Q: What does GGA-PBEsol give for a neutral Ti vacancy defect (Vac_Ti) (site 2 of 2) in rhombohedral Ti₃PtSe₆ (R3̄, no. 148) (30 atoms/cell)?
A: The electronic DOS in a window of about ±0.4 eV centered on the Fermi energy is 0.514 states/eV per atom.

Q: What does HSE12 give for a (112̄0)-oriented surface of rhombohedral MgPbF₆ (R3̄, no. 148) (13.3 Å thick layer)?
A: The calculated bandgap is 5.3 eV.